## clean (0001) facet of Ru, reaction Ru(tmm)(CO)3 → C7H5O3Ru* + H* (by C-H scission; Ru(tmm)(CO)3 = tricarbonyl(trimethylenemethane)ruthenium) at a full inhibitor layer of imidazole (bound by imidazole → C3H3N2* + ½ H2; 4.4 per nm²), less one molecule per cell,, A = 1.57 nm² per cell
r2SCAN+rVV10 results
QTAIM charge of the reacting Ru atom at the transition state: 0.10 e
QTAIM charge of the reacting C atom at the transition state: -0.37 e
QTAIM charge of the reacting H atom at the transition state: -0.05 e

## disordered RuO2 layer on Ru(0001), with 3.8 OH per nm² (a model of ruthenium's native oxide), reaction Ru(EtCp)2 → C14H17Ru* + H* (by C-H scission; Ru(EtCp)2 = bis(ethylcyclopentadienyl)ruthenium) at a full inhibitor layer of acetic acid (bound by AcOH + OH* → C2H3O2* + H2O; 3.8 per nm²), A = 1.57 nm² per cell
r2SCAN+rVV10 results
remark: an unconfirmed saddle; one patch of a glass that a learned potential made
QTAIM charge of the reacting Ru atom at the transition state: 1.02 e
QTAIM charge of the reacting O atom at the transition state: -1.04 e
QTAIM charge of the reacting C atom at the transition state: -0.24 e
QTAIM charge of the reacting H atom at the transition state: 0.57 e